Simulation summary

| crystal | symmetry | case | method | remark | emission width at 300 K (hole capture at charge -1) [eV] |
|---|---|---|---|---|---|
| tetragonal Au2SrO4 | I4_1/a | N_O center | r²SCAN with HSE06 band edges | - | 0.33 |
| orthorhombic ordered Ga0.2Al0.8P | Imm2 | Vac_P center, Wyckoff 2b, (x, y, z) = (0, 0.5, 0.75) | r²SCAN with HSE06 band edges | further charges may be stable | 0.38 |